CH3OH* dissociation into CH3* and OH* on F-precovered Mo(321) (10.8 F/nm²), 1.11 nm² cell
functional: RPBE//rev-vdW-DF2
remark: a structure isn't fully relaxed
Ea,rev (from separately adsorbed products): 1.66 eV
saddle-point energy with respect to the gaseous reactant: 1.26 eV
ΔEa,app (covered − clean), with gas-phase reference states: 0.97 eV